crystal & symmetry & system & theory & remark & result \\
\hline
substitutional Mn at a lattice site 2.3 Å below the stepped Mo(321) surface & - & - & rev-vdW-DF2 & - & Mn height above the topmost atoms of the clean surface -2.36 Å; off-centre displacement of the manganese atom 0.04 Å; d$_{min}$(Mn–Mo) 2.45 Å; Mn Bader charge 0.09 e; change in the slab's magnetic moment 1.8 μB; max. host atom displacement 0.10 Å \\
amorphous SiO2 with 4.1 OH per nm² & - & C atom (in C6H20AlN3; bonded to 3 H and N; C-N 1.45 Å; one of 2 alike) of reacted Al(NMe2)3 (turned into C6H20AlN3 (with H2 from the slab, on O)), coverage 0.69 per nm² & HSE06 ΔSCF on r²SCAN+rVV10 geometries & not checked against measurements; one small patch, and a learned potential made the glass; the surface is metastable, as it has a lower form; other products may be lower & ΔE$_{B}$(C 1s) relative to C bonded to 3 H and N in Al(NMe2)3(g) 0.05 eV \\
two-atom system of uncharged Pb and Bi in free space & - & lowest state found, V(r)/(Z_1Z_2e²/4πε_0r) & scalar-relativistic r²SCAN & not checked against measurements; lacks spin-orbit coupling, which matters here & screening function at an interatomic distance of 2 Å 9.63e-05; screening function at an interatomic distance of 2.2 Å 1.25e-05; screening function at an interatomic distance of 2.4 Å -2.78e-05; screening function at an interatomic distance of 2.6 Å -4.88e-05 \\
(NH$_{2}$ + H)/AlN(10-10) at full coverage (one NH$_{2}$ atop each surface Al, one H atop each surface N) & - & band of the antisymmetric C-H stretch of CH3 bonded to N (the higher in wavenumber of 2 such; 2 modes per cell) at the reacting site after the step N-H* + Hf(NEtMe)4 → N-Hf(NEtMe)3* + HNEtMe, computational cell 0.9 nm² in area & PBEsol & the product may have lower forms & mean bond distance of the stretching bonds 1.105 Å \\
amorphous Al2O3 with 7.2 OH per nm² & - & reaction [C4H12NSi]* + Mo(MeCp)(CO)2(NO) → [C4H12NSi]Mo(MeCp)(CO)(NO)* + CO (Mo(MeCp)(CO)2(NO) = dicarbonyl(methylcyclopentadienyl)(nitrosyl)molybdenum) at a full inhibitor layer of bis(dimethylamino)dimethylsilane (bound by SiMe2(NMe2)2 + H* → SiC4H12N* + C2H7N; 1.8 per nm²), less one molecule per cell,, 1.11 nm² cell, gas at 10 Pa & transition-state theory on ωB97M-V//r²SCAN+rVV10 & not checked against measurements; an unconfirmed saddle; one patch of a glass that a learned potential made; the slab has a lower form; with estimated vibrations & log₁₀ of the net reaction rate per surface site (s⁻¹) at 150 °C, side reactions ignored -13.9; log₁₀ of the net reaction rate per surface site (s⁻¹) at 250 °C, side reactions ignored -11.6; log₁₀ of the net reaction rate per surface site (s⁻¹) at 350 °C, side reactions ignored -10.1 \\
fluorinated wurtzite ZnO(10-10), with 11.9 F per nm² & - & ligand transfer F* + Zn(C2H5)2 → C2H5* + ZnF(C2H5), which hands C2H5 to a top Zn atom (originally bonded to 4 F and 1 O), 1.34 nm² cell & RPBE//r²SCAN+rVV10 & not checked against measurements; other bonds change too; the surface is metastable, as it has a lower form & ΔE$_{r}$ from isolated reactants to desorbed products 0.41 eV; reaction energy to the adsorbed products, referenced to the separated reactants, excluding desorption 0.78 eV; E$_{des}$ of the gaseous product -0.37 eV \\
the gas-phase dissociation TaEtCl4 → TaCl4 + C2H5 & - & - & r²SCAN-D4//ωB97X-D3(BJ) & not checked against measurements & 0 K bond dissociation energy 2.11 eV \\
the gas-phase reaction MoCpEt(CO)3 → MoCpEt(CO)2 + CO & - & - & CCSD(T)//PBE0-D3(BJ) & - & DH_298 (bond dissociation enthalpy) 91.9 kJ mol⁻¹ \\
a-C:H with a hydrogen content of 36 at.% (simulation cell C$_{96}$H$_{54}$) & - & one Ar atom, lowest-energy site in one cell, centered 2.4 Å from the nearest atom of the pristine glass, shortest contact Ar–H 2.55 Å & rev-vdW-DF2 on r²SCAN+rVV10 geometries & not checked against measurements; the glass is a bond-switching model & dissolution energy (referenced to the free gas, negative if favorable) 0.04 eV \\
a-Al$_{2}$O$_{3}$-coated a-InGa$_{3}$Zn$_{2}$O$_{8}$ & - & O atom (bonded to 2 Al at 1.78 to 1.89 Å and 1 Ga at 1.90 Å; 1.4 Å into the amorphous Al2O3 from the interface) in a stack & r²SCAN ΔSCF on HSE06 geometries & atoms' shifts narrowly missed their lab check; one small model of the interface; includes this model's interface dipole & O 1s BE shift (reference: mean peak position inside the amorphous InGa$_{3}$Zn$_{2}$O$_{8}$ film) 0.61 eV \\
low-density amorphous InGaZnO$_{4}$ (5.53 g/cm³) & - & O atom (bonded to 2 In and 1 Zn; 2.78 Å from the defect) at interstitial H (charge -1; as H on metal; nearest metals In at 2.0 Å, In at 2.0 Å, Zn at 2.4 Å, Zn at 2.9 Å and In at 3.1 Å) & r²SCAN & not checked against measurements; a learned potential made the glass; usually not the lowest form at this charge; without the cell's charged background, about 0.2 eV higher per unit of positive charge; with the core hole its sign may differ & initial-state oxygen 1s core-electron binding energy minus its mean value in the film without defects -0.57 eV; initial-state ΔBE(O 1s) vs. the same atom without the defect -0.06 eV \\
In-doped m-ZrO$_{2}$ (P21/c), 6.25 cat% In, with 1.56% compensating O vacancies & - & coherent with the (001) plane of the polar phase at 0% biaxial strain, in its own most stable orientation, one SQS supercell (Zr$_{30}$In$_{2}$O$_{63}$) & r²SCAN+rVV10 & not checked against measurements & average clamped static dielectric constant 19.4; static permittivity normal to the film at fixed strain, with its long axis along the film's normal and its twofold axis in the film's plane 16.3; orientationally averaged ε$_{∞}$ 4.86; minimum principal static dielectric constant (clamped, constant strain) 16.0; ε$_{2}$^S (static, ε$_{1}$^S ≤ ε$_{2}$^S ≤ ε$_{3}$^S, principal values) 20.8; highest principal static k value at fixed strain 21.4 \\
two-atom system of uncharged Sb and Ta in free space & - & most stable electronic state found within the spin-unrestricted approach & scalar-relativistic LDA & unlike r2SCAN's & N↑ − N↓ at 1.1 Å separation 0.00; N↑ − N↓ at 2 Å separation 0.00; N↑ − N↓ at 2.2 Å separation 0.00; N↑ − N↓ at 2.4 Å separation 0.00 \\
the reaction Al(iPr-amd)I2* → Al(iPr-amd)I* + I* on Al/Co-terminated CoAl(110) & - & iPr-amd: N,N'-diisopropylacetamidinate & r²SCAN+rVV10//rev-vdW-DF2 & this method puts whole depositions too far uphill; an adsorbate has partly split; a bond is so stretched that an adsorbate may be little more than its pieces; the slab's lower magnetic state isn't used & reaction energy for separately adsorbed reactants and products -0.39 eV \\
gaseous Mn(OAc)⁺ & - & sextet, cation of: (acetato)manganese & ωB97X-D3(BJ) & - & ZPE 1.402 eV; harmonic frequency of the softest vibrational mode 55 cm^-1; highest normal-mode frequency (harmonic) 3211 cm^-1 \\
H$_{2}$F$_{3}$⁻-mediated Si–O bond scission in aqueous Si(CH$_{3}$)$_{3}$-OSi(OH)$_{3}$ (a molecular model of a silylated oxide or low-dielectric-constant film) & - & 1 M etchant, +3 explicit H2O, direct reaction, no adduct formed & ωB97M-V/SMD//B3LYP-D4 & this method missed its lab check & G$_{rel}$ of the reactant complex (RC) at 25 °C, with the infinitely separated reactants set to zero 10.3 kJ mol⁻¹; G(TS) − G(separated reactants) for Si–F bond making, Si–O bond breaking and 2 H transfers at 25 °C 75.7 kJ mol⁻¹; free energy of the product complex with respect to the isolated reactants at 25 °C 4.0 kJ mol⁻¹ \\
wurtzite GaN & P63mc & Zn on Ga's site, charge 0, spin 1/2, about Cs symmetry, nucleus: Ga with 4 N at 1.93 to 1.95 Å, 1.94 Å from the atom with the most spin, mean of 2 alike & DD-PBE0 on HSE06 geometries & - & ⁶⁹Ga quadrupolar coupling constant C$_{Q}$ 7.95 MHz; local spin population from Voronoi analysis -0.004 electrons \\
SrPb & Cmcm & r2SCAN structure, axes c < a < b & LAK & - & ballistic conductance per unit area across the (001) plane 0.246 ×10¹⁵ S/m²; ballistic conductance per unit area across the (100) plane 0.207 ×10¹⁵ S/m²; ballistic conductance per unit area across the (010) plane 0.144 ×10¹⁵ S/m²; ballistic conductance per unit area across the (110) plane 0.208 ×10¹⁵ S/m²; ballistic conductance per unit area across the (101) plane 0.240 ×10¹⁵ S/m²; ballistic conductance per unit area across the (011) plane 0.236 ×10¹⁵ S/m² \\
SiO2 on Si(111) & - & Si atom (bonded to 4 Si at 2.36 to 2.43 Å; 2.6 Å from the defect's centre; 1.5 Å into the Si from the interface) at interstitial H (charge -1; 0.5 Å into the amorphous SiO2 from the interface) in a stack & PBEsol ΔSCF on HSE06 geometries & atoms' shifts narrowly missed their lab check; one small model of the interface; the frozen core made Si's shifts 12% too large in test molecules & Si 2p core-level shift relative to the mean binding energy inside defect-free Si -0.88 eV; initial-state contribution to the Si 2p core-level shift relative to the mean line position inside the defect-free Si -0.92 eV; core-hole relaxation contribution to the Si 2p photoelectron binding-energy shift, with zero at the mean line inside the defect-free silicon 0.04 eV \\
transition structure for formation of SiBr$_{3}$CH$_{3}$ and Al(CH$_{3}$)$_{2}$Br via gas-phase ligand exchange of SiBr$_{4}$ with Al(CH$_{3}$)$_{3}$ & - & reaction path with spin multiplicity 1 & ωB97X-D3(BJ) & - & d(Si–Br) of the breaking bond 2.29 Å; Mayer bond order (MBO) of the Si–Br bond being broken 0.93; d(Al–C) of the breaking bond 2.04 Å; Mayer bond order (MBO) of the Al–C bond being broken 0.71; r(Si–C) for the bond being formed 2.44 Å; Si–C Mayer bond order (forming bond) 0.46 \\
C at the coincidence interface of Cu(111) with N-terminated WC-type TaN(0001) & - & one solute atom per 0.66 nm², matched at 4:3 surface cells, rotated by 30°, TaN strained by -0.6% and -0.6% & r²SCAN & this method missed its lab check; an idealized interface, with no sites tried inside the TaN; the fracture surfaces are metastable & ΔW$_{sep}$ per solute atom (Rice-Wang), solute on the TaN fracture surface, negative for embrittlement -1.07 eV; change in ideal work of separation per unit area on solute segregation, solute remaining on the TaN surface -0.26 J m-2 \\
elementary step SiH$_{4}$* → SiH$_{3}$* + H* on CoSi(100) (Co/Si termination, Cl precoverage 8.5 nm⁻²) & - & slab area 1.17 × 10⁻¹⁴ cm² per cell & rev-vdW-DF2 & this method missed its lab check on clean surfaces' barriers; the surface itself rearranges; it binds differently on the clean surface; the clean surface's value is doubtful & TS energy shift, covered minus clean surface, gas-referenced 1.62 eV \\
clean Si(100)-p(2×2) with buckled dimers & - & C atom (bonded to 2 O and C, and to Si of the surface) of intact adsorbed EtCOOH, adsorbed at a surface density of 0.85 × 10¹⁴ per cm² & HSE06 ΔSCF on r²SCAN+rVV10 geometries & not checked against measurements & core-level C 1s binding-energy shift (relative to C bonded to 2 O and C in gaseous EtCOOH) -3.55 eV \\
carbon & Fd-3m, #227 & substitutional Sr (SrC) & r²SCAN & this charge state isn't settled & nearest-neighbour Sr–C distance, charge state +2 1.93 Å; off-center distance of the Sr dopant, charge state +2 0.30 Å; nearest-neighbour Sr–C distance, charge state +1 1.99 Å; off-center distance of the Sr dopant, charge state +1 0.11 Å; nearest-neighbour Sr–C distance, charge state 0 1.90 Å; off-center distance of the Sr dopant, charge state 0 0.30 Å \\
amorphous In-Zn mixed oxide with a molar In-to-Zn ratio of 1:1 & - & Zn atom (bonded to 3 O; to 4 O without the defect; 1.73 Å from the defect) at an O vacancy (charge 0; the missing O was bonded to 1 In and 3 Zn; nearest metals In at 1.7 Å, Zn at 1.7 Å, Zn at 1.7 Å, Zn at 2.6 Å and Zn at 3.3 Å) & r²SCAN & such values missed their lab check; a learned potential made the glass & ⁶⁷Zn C_Q 19.6 MHz; electric-field-gradient (EFG) asymmetry η 0.26 \\
Hf-doped rutile TiO$_{2}$ (1 Hf replacing Ti in 8 formula units) & - & fully strained epitaxial (101) film on SnO$_{2}$, P1 phase, ideal rutile axes, monodomain, T = 0 K, fixed strain & PBEsol & the same calculation in r2SCAN+rVV10 missed its lab check; for one orientation of the dopants; the cell is polar, so this may be a frozen ferroelectric's response; r2SCAN+rVV10 missed a lab check of how strain shifts anatase's soft mode; undoped rutile TiO2 comes out much too soft & induced out-of-plane polarisation at a field of 1 MV/cm, in the softer sense 11.24 μC cm⁻²; energy stored per unit volume at a through-thickness field of 1 MV/cm of the softer polarity 5.61 J/cm³ \\
gas-phase reaction Ru(acac)3 → Ru(acac)2 + acac & - & acac: acetylacetonato & a collision-limit estimate on ωB97M(2)//PBE0-D3(BJ) & not checked against measurements & log₁₀ of the upper-bound high-pressure-limit rate coefficient in s⁻¹ at 200 °C -16.1; log₁₀ of the upper-bound high-pressure-limit rate coefficient in s⁻¹ at 300 °C -9.5; log₁₀ of the upper-bound high-pressure-limit rate coefficient in s⁻¹ at 400 °C -4.8 \\
4H-silicon carbide & - & complex formed by a substitutional P impurity at the C site and a C monovacancy (PC–VC), 4H, q = +1, sites: C (4 Si at 1.89 Å) and C (4 Si at 1.88–1.90 Å) & r²SCAN & - & Si Bader charge averaged over 2 atoms located 3.3 Å from the center of the defect 2.67 e; C Bader charge averaged over 2 atoms located 3.3 Å from the center of the defect -2.64 e; Q_C (Bader, single atom at r = 4.0 Å from the defect centre) -2.73 e; Q_C (Bader, single atom at r = 4.4 Å from the defect centre) -2.65 e; C Bader charge averaged over 2 atoms located 4.6 Å from the center of the defect -2.72 e \\
amorphous In-Ga-Zn oxide (In:Ga:Zn = 2:1:2) & - & In atom (bonded to 5 O at 2.10 to 2.28 Å), defect-free, quenched sample 2 & LAK on r²SCAN geometries & such values missed their lab check, which had only other elements; a learned potential made the glass & ¹¹⁵In quadrupolar coupling constant C_Q -172 MHz \\
amorphous 2:1:1 indium-gallium-zinc oxide & - & O atom (bonded to 3 In and 1 Ga; 3.03 Å from the defect) at interstitial H (charge -1; as H on metal; nearest metals Ga at 1.5 Å, In at 2.3 Å, In at 2.9 Å, In at 3.1 Å and In at 3.3 Å) & r²SCAN & not checked against measurements; a learned potential made the glass; usually not the lowest form at this charge; includes a lasting rearrangement of the glass; without the cell's charged background, about 0.2 eV higher per unit of positive charge; with the core hole its sign may differ & initial-state oxygen 1s core-electron binding energy minus its mean value in the film without defects 0.12 eV; initial-state ΔBE(O 1s) vs. the same atom without the defect 0.43 eV \\
two-atom system of uncharged Pd and Au in free space & - & energetically lowest electronic state obtained & scalar-relativistic r²SCAN & - & energy separation of the two lowest-lying electronic configurations found at an internuclear distance of 0.45 Å 0.25 eV; energy separation of the two lowest-lying electronic configurations found at an internuclear distance of 0.5 Å 0.34 eV; energy separation of the two lowest-lying electronic configurations found at an internuclear distance of 0.8 Å 0.89 eV; energy separation of the two lowest-lying electronic configurations found at an internuclear distance of 0.9 Å 0.37 eV; energy separation of the two lowest-lying electronic configurations found at an internuclear distance of 1 Å 0.12 eV; energy separation of the two lowest-lying electronic configurations found at an internuclear distance of 1.1 Å 0.81 eV \\
interstitial hydrogen in amorphous indium gallium oxide (In:Ga = 2:1) & - & O–(1 In, 3 Ga) sites, mean value & r²SCAN & a learned potential made the glass; not checked against measurements & energy relative to the average O site, charge +1 0.44 eV \\